DFT results

At the LAK on r²SCAN geometries level, the metal atom (of those within 4 Å) whose 1s level changes most at interstitial H (charge +1) in amorphous indium zinc oxide with an atomic In:Zn ratio of 1:5 (remark: such values missed their lab check; a learned potential made the glass; some sites include a lasting rearrangement of the glass) shows a size of the quadrupole coupling C_Q of ⁶⁷Zn (mean over 25 sites where that is Zn) of 25.9 MHz, a size of the quadrupole coupling C_Q of ⁶⁷Zn (lowest of 25 sites where that is Zn) of 11.5 MHz, a size of the quadrupole coupling C_Q of ⁶⁷Zn (highest of 25 sites where that is Zn) of 59.0 MHz, a scatter (1σ) of the size of the quadrupole coupling C_Q of ⁶⁷Zn (over 25 sites where that is Zn) of 14.4 MHz, a size of the quadrupole coupling C_Q of ⁶⁷Zn (mean over the 3 sites where it's bonded to 3 O) of 55.7 MHz and a size of the quadrupole coupling C_Q of ⁶⁷Zn (mean over the 21 sites where it's bonded to 4 O) of 21.5 MHz.

According to LAK on r²SCAN geometries, the metal atom (of those within 4 Å) whose 1s level changes most at interstitial H (charge +1) in amorphous In-Ga-Zn oxide (In:Ga:Zn = 1:4:1) (remark: such values missed their lab check; a learned potential made the glass; some sites include a lasting rearrangement of the glass) has a size of the quadrupole coupling C_Q of ⁶⁷Zn (mean over 5 sites where that is Zn) of 25.1 MHz, a size of the quadrupole coupling C_Q of ⁶⁷Zn (lowest of 5 sites where that is Zn) of 10.3 MHz, a size of the quadrupole coupling C_Q of ⁶⁷Zn (highest of 5 sites where that is Zn) of 44.4 MHz, a scatter (1σ) of the size of the quadrupole coupling C_Q of ⁶⁷Zn (over 5 sites where that is Zn) of 14.4 MHz, a size of the quadrupole coupling C_Q of ⁷¹Ga (mean over 24 sites where that is Ga) of 19.4 MHz and a size of the quadrupole coupling C_Q of ⁷¹Ga (lowest of 24 sites where that is Ga) of 10.4 MHz.